According to DFT-PBE, Fe$_2$PtNi [P4/mmm, tetragonal] has a density of states within about 0.4 eV of the Fermi level of 0.763 states/eV per atom, a spin polarisation near the Fermi level of -29.01 % and a largest spin moment on one atom of 2.726 μB.

At the PBEsol+D3(BJ) level, ordered Mg$_{0.5}$Zn$_{0.5}$GeO$_3$ [R3, rhombohedral] (remark: doubtful: it includes the strain energy of another functional's geometry) shows an energy of formation of -2.00 eV/atom.

According to DFT-PBE, KNaTe (001) [Pnma, orthorhombic] (film 18.7 angstroms in thickness) has an ionization energy of 3.56 eV.

According to DFT-PBEsol, Nb substituting for Hf (next to 6 C) in Hf4C3N [Pm-3m] (1 in 16) (remark: doubtful: it includes the strain energy of another functional's geometry) has a substitution energy of 0.73 eV.

According to DFT-PBE, the (001) surface plane of galena (lead sulfide) (film 14.7 angstroms in thickness) has a surface energy of 0.20 J/m2.

According to AM05, sodium nitride (11$\bar{2}$0) [P6/mmm, hexagonal] (film 6.6 angstroms in thickness) (remark: doubtful) has a work function of 2.14 eV.

According to vdW-DF-cx, a free-standing 2D crystal of indium(III) telluride [R$\bar{3}$m, rhombohedral] (2-layer) has a work function of 5.28 eV.

At the DFT (LDA) level, a free-standing 2D crystal of SbInSeTe$_2$ [R3m, rhombohedral] (thickness 1 layer) (remark: doubtful) shows an ionization energy of 5.00 eV.

At the DFT-PBE level, a neutral P antisite on the Ga site (site 2 of 5) in InGa$_5$PAs$_5$ [Cm, monoclinic] (36 atoms/cell) shows a mean outward shift of the defect site's first shell of neighbours of 0.021 Å and a largest shift of a host atom of 0.061 Å.

According to DFT-PBE, rock-salt TiN [Fm-3m] has a density of states within about 0.2 eV of the Fermi level of 0.429 states/eV per atom and a mean Fermi velocity of 6.954 10⁵ m/s.

According to BLYP, a free-standing 2D crystal of ordered Hf$_{0.5}$Zr$_{0.5}$Se$_{0.5}$S$_{1.5}$ has an electron affinity of 5.00 eV.

At the SCAN level, Zn2SnSiO6 [R3] (remark: doubtful: it includes the strain energy of another functional's geometry) shows an energy of formation of -2.06 eV/atom.

At the SevenNet-l3i5 (machine-learned potential) level, Na4SiGeS5O [Cm] shows a volume of 23.4 Å³/atom.

According to PET-OMat-S (machine-learned potential), the (11-20) surface of BaNa9 [P-6m2] (5.8 Å film) has a surface energy of 0.19 J/m2.

According to DFT (r2SCAN), a Sn-for-Al substitution (site 3 of 7) in ordered Ta$_{0.5}$Nb$_{0.5}$Al$_3$ [C2/m, monoclinic] (x_Sn = 8.33%) has a density of states within about 0.4 eV of the Fermi level of 0.214 states/eV per atom.

According to PBE+D3, a Pb-for-Ga substitution in a sheet of ordered Al$_{0.5}$Ga$_{0.5}$Cl$_3$ (1 out of 4) has an electron affinity of 6.55 eV.